Simulation summary

TASK predicts that near-interface N vacancy in Al2O3/GaN(0001) (3.5 Å inside GaN from its N-polar (000-1) interface with Al2O3 (interface 2), bonded to 4 Ga) (remark: one site in one model; not converged with the cell's size; the same calculation in HSE06 missed its lab check) has an effective correlation energy U (charge +2) of -0.24 eV.

HSE06 (relaxed in HSE06) gives O_i in a-In-Ga-Zn-O (In:Ga:Zn = 2:1:2) (mean of the values at the individual sites) (remark: a learned potential made the glass; not checked against measurements, and a related check on crystals missed) an effective correlation energy U of -0.87 eV.

HISS predicts that a substitutional nitrogen impurity (N_O) in an amorphous oxide of In and Ga in the atomic ratio 1:1 (in place of an O atom that was bonded to two Ga (1.82, 2.01 Å) and two In (2.16, 2.20 Å)) (remark: a learned potential made the glass; not checked against measurements, and a related check on crystals missed; a single hole may be bound too weakly; one site in one model; includes a lasting rearrangement of the glass) has an effective correlation energy U of -0.77 eV.

r²SCAN predicts that N on O's site in amorphous InGaZnO4 (cooled at 270 K/ps) (at an O site originally bonded to Ga at 1.90 Å, Zn at 1.98 Å, Zn at 2.05 Å, In at 2.19 Å) (remark: a learned potential made the glass; not checked against measurements, and a related check on crystals missed; a single hole may be bound too weakly; one site in one model) has an effective correlation energy U of 0.29 eV.

TASK predicts that an O vacancy near the interface of amorphous HfO2 on amorphous InGaZnO4 (1.4 Å into the amorphous InGaZnO4 from interface 1, at a site bonded to 1 Ga + 2 Zn) (remark: one site in one model; includes a wider rearrangement of the stack; the carrier is trapped on other atoms nearby; not converged with the cell's size; a lower structure may be missing; the same calculation in HSE06 missed its lab check) has an effective correlation energy U (charge +1) of -0.84 eV.

HSE06 (relaxed in HSE06) predicts that N on O's site in amorphous In-Ga-Zn oxide (In:Ga:Zn = 2:1:1) (at an O site originally bonded to Ga at 1.83 Å, Ga at 1.88 Å, In at 2.12 Å) (remark: a learned potential made the glass; not checked against measurements, and a related check on crystals missed; one site in one model) has an effective correlation energy U of -0.25 eV.

HISS predicts that a threefold-coordinated Ge atom with one dangling bond and three Ge neighbours, near the interface between GeO2 and Ge(111) (at a depth of 1.0 Å in the Ge from interface 1) (remark: one site in one model; the same calculation in HSE06 failed its lab check on Si and SiC) has an effective correlation energy U (charge 0) of 0.53 eV.

HSE06 (relaxed in HSE06) predicts that a substitutional nitrogen impurity (N_O) in an amorphous oxide of In and Zn in the atomic ratio 1:2 (O site, original bond lengths 1.88 Å (Zn), 2.03 Å (In), 2.05 Å (In)) (remark: a learned potential made the glass; not checked against measurements, and a related check on crystals missed; one site in one model) has an effective correlation energy U of 0.05 eV.

HSE gives an interstitial O2 molecule in amorphous In-Ga-Zn oxide (In:Ga:Zn = 1:3:6) (at a site beside a void where it rests at charge 0 as a triplet O2 molecule, with O bonded to Zn at 2.43 Å, and O bonded to no metal) (remark: a learned potential made the glass; not checked against measurements, and a related check on crystals missed; one site in one model) an effective correlation energy U of 0.66 eV.

HSE predicts that interstitial O2 in amorphous In-Ga-O (In:Ga = 2:1) (at a site beside a void where it rests at charge 0 as a triplet O2 molecule, with O bonded to In at 2.60 Å, and O bonded to In at 2.54 Å) (remark: a learned potential made the glass; not checked against measurements, and a related check on crystals missed; one site in one model; includes a lasting rearrangement of the glass) has an effective correlation energy U of -0.17 eV.

r²SCAN predicts that interstitial H near the monoclinic HfO2(001)/amorphous SiO2 interface (depth of 0.9 Å in amorphous SiO2 from interface 1, 1 O neighbor(s) in charge state +1, 1 Si neighbor(s) in charge state -1) (remark: one site in one model; the H stays a proton, with its electrons on the stack's own atoms; the same calculation in HSE06 missed its lab check) has an effective correlation energy U (charge 0) of -2.97 eV.

HISS gives the O-site N dopant in amorphous InGaZnO (In/Ga/Zn = 2/2/1) (O site, original bond lengths 1.86 Å (Ga), 2.09 Å (In), 2.23 Å (In)) (remark: a learned potential made the glass; not checked against measurements, and a related check on crystals missed; a single hole may be bound too weakly; one site in one model; includes a lasting rearrangement of the glass) an effective correlation energy U of 0.84 eV.

r²SCAN gives molecular O2 trapped interstitially in an amorphous In/Ga/Zn oxide, In:Ga:Zn = 3:2:1 (cavity-adjacent site, triplet η¹-O2 on Zn when q = 0, r(Zn–O) = 2.36 Å, terminal O not metal-coordinated) (remark: a learned potential made the glass; not checked against measurements, and a related check on crystals missed; one site in one model) an effective correlation energy U of -0.04 eV.

r²SCAN gives oxygen interstitial (O_i) in amorphous In-Zn oxide with In:Zn = 1:1 (at a site where it rests at charge 0 as a peroxide ion, with O bonded to Zn at 1.98 Å, Zn at 2.10 Å, In at 2.62 Å, and O bonded to Zn at 2.03 Å, In at 2.11 Å) (remark: a learned potential made the glass; not checked against measurements, and a related check on crystals missed; a single hole may be bound too weakly; one site in one model) an effective correlation energy U of -0.08 eV.

HSE predicts that interstitial H near the interface of a-SiO2 on a-InGaZnO4 (interface model 2) (depth of 5.0 Å in amorphous SiO2 from interface 2, 1 O neighbor(s) in charge state +1, 1 Si neighbor(s) in charge state -1) (remark: one site in one model; this method missed its lab check) has an effective correlation energy U (charge 0) of -3.46 eV.

HSE gives near-interface O vacancy in SiO2/GaN(1-100) (2.2 Å from interface 2 in a-SiO2, coordinated by 2 Si) (remark: one site in one model; this method missed its lab check) an effective correlation energy U (charge +1) of -0.02 eV.

HISS gives the O-site N dopant in amorphous InGaZnO (In/Ga/Zn = 2/1/3) (local environment of the original O: three In–O bonds (2.10, 2.10, 2.26 Å), one Zn–O bond (2.17 Å)) (remark: a learned potential made the glass; not checked against measurements, and a related check on crystals missed; a single hole may be bound too weakly; one site in one model) an effective correlation energy U of 0.26 eV.

HSE06 (relaxed in HSE06) gives O_i in a-In-Ga-Zn-O (In:Ga:Zn = 3:1:1) (at a site where it rests at charge 0 as a peroxide ion, with O bonded to Ga at 1.95 Å, Zn at 2.14 Å, In at 2.30 Å, and O bonded to Zn at 2.09 Å, In at 2.26 Å, In at 2.43 Å) (remark: a learned potential made the glass; not checked against measurements, and a related check on crystals missed; one site in one model; includes a lasting rearrangement of the glass) an effective correlation energy U of -0.84 eV.

HSE predicts that missing O atom near the interface of amorphous HfO2 with amorphous Al2O3 (a-HfO2 side, 0.5 Å from interface 2, local coordination 1 Al + 3 Hf) (remark: one site in one model; not converged with the cell's size; this method missed its lab check) has an effective correlation energy U (charge -1) of -0.97 eV.

HSE06 (relaxed in HSE06) predicts that N on O's site in amorphous Ga2O3 (at an O site originally bonded to Ga at 1.82 Å, Ga at 1.84 Å, Ga at 1.89 Å) (remark: a learned potential made the glass; not checked against measurements, and a related check on crystals missed; one site in one model) has an effective correlation energy U of -0.51 eV.

HISS predicts that an O vacancy near the o-Hf0.5Zr0.5O2(100)/a-SiO2 interface (0.3 Å into the orthorhombic Hf0.5Zr0.5O2 from interface 2, at a site bonded to 1 Hf + 1 Si + 1 Zr) (remark: one site in one model; the same calculation in HSE06 missed its lab check) has an effective correlation energy U (charge -1) of 0.44 eV.

r²SCAN predicts that an O vacancy near the interface of amorphous Al2O3 on amorphous InGa3Zn2O8 (1.9 Å into the amorphous Al2O3 from interface 1, at a site bonded to 2 Al + 1 Ga) (remark: one site in one model; a nearby site is lower; a lower state of another sort isn't counted; a lower structure may be missing; the same calculation in HSE06 missed its lab check) has an effective correlation energy U (charge +1) of -0.38 eV.

r²SCAN predicts that a vacant N site near the interface of Si3N4 on both polar faces of Al0.25Ga0.75N (amorphous Si3N4 on Al0.25Ga0.75N(000-1) (N face), interface no. 2, 3.7 Å from the interface into the Si3N4, site with 3 Si nearest neighbours) (remark: one site in one model; includes a wider rearrangement of the stack; the defect moves or rebonds away from this site; not converged with the cell's size; the same calculation in HSE06 missed its lab check) has an effective correlation energy U (charge +2) of -2.18 eV.

HISS predicts that H interstitial close to the Si(001)/HfO2 interface (7.9 Å into the Si from interface 2, the lower (001) face of Si against HfO2, bonded to 2 Si at charge +1, bonded to 1 Si at charge -1) (remark: one site in one model; its depth differs with its charge; the same calculation in HSE06 missed its lab check) has an effective correlation energy U (charge 0) of -0.17 eV.